With ωB97M-V//ωB97X-D3(BJ), we obtain for the gas-phase dissociation MoO2Cl2(OH2)⁺ → MoO2Cl(OH2)⁺ + Cl (remark: not checked against measurements) a dissociation energy (T = 0 K) of 0.88 eV.

With r2SCAN+rVV10, we obtain for a polar Pca2_1 Hf$_{0.5}$Zr$_{0.5}$O$_{2}$(001) slab between the (110) faces of two tungsten electrodes shorted together (8 cation planes thick, ordered alloy, at -1% biaxial strain, bcc W strained to fit the film, abrupt single-domain model, polarization counted from cubic fluorite, planes counted from the interface that the polarization points away from) (remark: not checked against measurements) a mean net Bader charge on the cations of cation layer 7 of 2.66 e and a mean net Bader charge on the cations of cation layer 8 of 2.28 e.

Calculations on CHC(O)CF(O)O* → CHCO* + OCFO* on Cu(111) with rev-vdW-DF2 (remark: this method missed its lab check) yield an E$_{TS}$ − E$_{IS}$, with the adsorbed reactant as initial state of 0.49 eV.

Calculations on the recoil ejection of H from the surface of α-cristobalite SiO2(101) with 4.9 Si-H per nm² (outermost H atom with 1 H-Si bond to the surface, 4.518 eV recoil along the outward surface normal, 1.63 nm² cell, 0 K, single trajectory) with r2SCAN molecular dynamics yield a maximum restoring force F$_{max}$ on H of 3.45 eV/Å, an upward displacement of the H atom at maximum force of 0.62 angstrom, an emission angle with respect to the normal at the moment the hydrogen escapes the surface of 27 °, a lateral translational energy of H upon detachment from the surface of 0.05 eV, a slab kinetic energy at the moment of H escape of 0.03 eV and a maximum substrate atom displacement at the moment of H escape of 0.07 angstrom.

Calculations on gaseous Pt(CO)(NH3) (name: ammine(carbonyl)platinum) with ωB97M-V//ωB97X-D3(BJ) (remark: not checked against measurements) yield an adiabatic ionisation energy of 7.58 eV.

With DFT (r2SCAN), we obtain for wurtzite AlN with Sc on 33.3% of the cation sites ((0001) film at -1% biaxial strain, one quasi-random Al32Sc16N48 cell, uniform polarization reversal through the layered hexagonal structure) (remark: not checked against measurements) an energy barrier to polarisation reversal, ΔE$_{b}$ of 310.7 meV per formula unit and a ΔE between final and initial polarization states, E$_{final}$ − E$_{initial}$, with dopants kept on their original sites of 1.3 meV per formula unit.

Calculations on a neutral He atom interacting with a neutral O atom in vacuum (lowest-energy state found, separate α and β spatial orbitals) with scalar-relativistic r2SCAN yield an expectation value of S² at a separation of 0.6 Å of 0.00, an expectation value of S² at a separation of 0.7 Å of 0.00, an expectation value of S² at a separation of 0.8 Å of 0.00, an expectation value of S² at a separation of 0.9 Å of 0.00, an expectation value of S² at a separation of 1 Å of 0.00 and an expectation value of S² at a separation of 1.1 Å of 0.00.

Calculations on acetylacetone (enol) adsorbed on bare wurtzite ZnO(10-10) (molecular adsorption, coverage 0.75 nm⁻²) with r2SCAN+rVV10 (remark: at best metastable, as a reacted form is lower in r2SCAN+rVV10) yield a surface deformation energy of 1.09 eV, a ΔE$_{def}$ of the adsorbate of 2.45 eV, an interaction energy of the strained adsorbate and surface in the distortion/interaction analysis of -5.19 eV and an E$_{c}$^nl contribution to E$_{ads}$ of -0.51 eV.